| Crystal | Symmetry | Theory | Formation energy [eV per atom] |
|---|---|---|---|
| sodium barium arsenide (NaBaAs) | P-62m | SevenNet-0 (machine-learned potential) | -0.88 |